rigid-ion Morse (force field) run on anatase-type zirconia, -3% (110) biaxial strain finished: strain-induced change in total energy = 17.29 meV atom⁻¹, mean biaxial stress (tension positive) = -6.568 GPa
PBEsol run on AlGa2In3Sb6 [Cm, No. 8], -0.75% (001) biaxial strain finished: strain-induced change in total energy = 1.146 meV atom⁻¹, mean biaxial stress (tension positive) = -0.757 GPa
PBEsol run on SnCdNa2Se4 [C2/m, No. 12], -2.25% (010) biaxial strain finished: strain-induced change in total energy = 6.491 meV atom⁻¹, mean biaxial stress (tension positive) = -1.922 GPa
EAM (force field) run on hexagonal Mg2Ni [P6222], -2% uniaxial strain along [0001] (remark: doubtful: it relaxed to a cell whose proportions differ from the given one's by over 8%) finished: strain-induced change in total energy = 1.309 meV atom⁻¹, uniaxial stress σ (positive in tension) = -1.093 GPa
GFN1-xTB (tight binding) run on ordered Ga1.5Al0.5O3 [Cm, No. 8], -1.6% (001) biaxial strain finished: strain-induced change in total energy = 4.453 meV atom⁻¹, mean biaxial stress (tension positive) = -4.090 GPa
PET-MAD-S 1.6 (machine-learned potential) run on delta1-molybdenum mononitride, +2% [1-100] uniaxial strain finished: strain-induced change in total energy = 3.923 meV atom⁻¹, uniaxial stress σ (positive in tension) = 6.257 GPa
MACE-MPA-0 (machine-learned potential) run on NbLa3O7 [Cmcm, No. 63], -3% [100] uniaxial strain finished: strain-induced change in total energy = 7.654 meV atom⁻¹, uniaxial stress σ (positive in tension) = -5.186 GPa
PET-OMAD-S (machine-learned potential) run on cubic CsSnBr3 [Pm-3m], +0.5% biaxial strain in the (110) plane finished: strain-induced change in total energy = 0.200 meV atom⁻¹, mean biaxial stress (tension positive) = 0.169 GPa
PBEsol run on NbZrHf2O8 [Amm2, No. 38], +1% (010) biaxial strain finished: strain-induced change in total energy = 1.711 meV atom⁻¹, mean biaxial stress (tension positive) = 2.873 GPa
MACE-MPA-0 (machine-learned potential) run on LiBi [P4/mmm], +2.4% uniaxial strain along [100], other dimensions held finished: strain-induced change in total energy = 3.518 meV atom⁻¹, uniaxial stress σ (positive in tension) = 1.905 GPa
PBE run on niobium phosphide [I4_1md, No. 109], -2% (001) biaxial strain finished: strain-induced change in total energy = 15.35 meV atom⁻¹, mean biaxial stress (tension positive) = -7.377 GPa
PBE run on Sn4PbTe5 [I4/mmm, No. 139], +3% [100] uniaxial strain finished: strain-induced change in total energy = 4.657 meV atom⁻¹, uniaxial stress σ (positive in tension) = 1.469 GPa
rigid-ion Morse (force field) run on Sn2SiGeO8 [Immm, No. 71], +2% (001) biaxial strain finished: strain-induced change in total energy = 16.40 meV atom⁻¹, mean biaxial stress (tension positive) = 12.15 GPa
Tersoff (force field) run on Ge9Si [R3m], +0.75% shear strain between [1-100] and [0001] finished: strain-induced change in total energy = 0.188 meV atom⁻¹, τ = 0.376 GPa
PET-MAD-S 1.6+D3(BJ) (machine-learned potential) run on sinoite (disilicon dinitride oxide), -2.4% [100] uniaxial strain finished: strain-induced change in total energy = 5.674 meV atom⁻¹, uniaxial stress σ (positive in tension) = -6.437 GPa
PET-MAD-S 1.6 (machine-learned potential) run on ordered Hf0.5Ti0.5S3, atomically thin sheet, +2% equibiaxial in-plane strain finished: strain-induced change in total energy = 6.495 meV atom⁻¹, mean in-plane stress (σxx + σyy)/2 (negative in compression) = 2.235 N/m
rigid-ion Morse (force field) run on ordered Zr0.25Ti0.75O2 [P2/m, No. 10], -3% (100) biaxial strain finished: strain-induced change in total energy = 24.34 meV atom⁻¹, mean biaxial stress (tension positive) = -12.03 GPa
LDA run on In2CS [R3m, No. 160], +2% (0001) biaxial strain finished: strain-induced change in total energy = 9.243 meV atom⁻¹, mean biaxial stress (tension positive) = 3.545 GPa
SevenNet-l3i5 (machine-learned potential) run on Zn4GeSiO8 [I-4, No. 82], under +3.6% shear between [001] and [100] finished: strain-induced change in total energy = 2.976 meV atom⁻¹, τ = 2.170 GPa
PET-OMat-S (machine-learned potential) run on W3Ta2ZrC6 [Cm, No. 8], -0.8% [010] uniaxial strain finished: strain-induced change in total energy = 0.795 meV atom⁻¹, uniaxial stress σ (positive in tension) = -3.007 GPa
PET-OMat-S (machine-learned potential) run on NaCl-type lanthanum phosphide, (001)-plane biaxial strain: +2.4%, cell clamped out of plane finished: strain-induced change in total energy = 16.77 meV atom⁻¹, mean biaxial stress (tension positive) = 3.828 GPa
PET-OMat-S (machine-learned potential) run on ordered Zr0.75Hf0.25O2 [P-4m2, No. 115], +2% (001) biaxial strain finished: strain-induced change in total energy = 14.88 meV atom⁻¹, mean biaxial stress (tension positive) = 10.01 GPa
PBE+D3(BJ) run on ordered Mo0.5W0.5S2 [P-6m2, No. 187], (0001)-plane biaxial strain: +2%, cell clamped out of plane finished: strain-induced change in total energy = 11.89 meV atom⁻¹, mean biaxial stress (tension positive) = 5.487 GPa
PBEsol run on Ti2Nb2VN5 [I4mm], -1% biaxial strain in the (100) plane (remark: doubtful) finished: strain-induced change in total energy = 3.374 meV atom⁻¹